Formula	Space group	Theory	Electron-phonon coupling constant λ
ErTl intermetallic	#63	linear response in r²SCAN	0.43